Al2C3 (space group C2/m, #12), lattice fixed to that of Mg2C3 | r²SCAN | average nearest-neighbor distance 1.690 angstrom | average nearest-neighbor distance at the 6-coordinate Al site 2.369 angstrom
Zr4GaGeC2 (space group P-6m2, #187), lattice fixed to that of Zr4GaSnC2 | GGA-PBEsol | average nearest-neighbor distance 2.474 angstrom | average nearest-neighbor distance at the 12-coordinate Ge site 3.140 angstrom
Ti3Sn (space group Pm-3m), +1% uniaxial strain along [111], other dimensions held | r²SCAN | average nearest-neighbor distance 2.937 angstrom | shortest center-to-vertex distance in the Ti coordination polyhedron 2.937 angstrom | maximum first-shell bond length around titanium 2.957 angstrom
NaAlSe2 (space group C2/c, #15), (001) biaxial strain, ε∥ = +1.6%, ε⊥ = 0 | HSE | average nearest-neighbor distance 2.539 angstrom | shortest center-to-vertex distance in the Al coordination polyhedron 2.402 angstrom | maximum first-shell bond length around aluminum 2.405 angstrom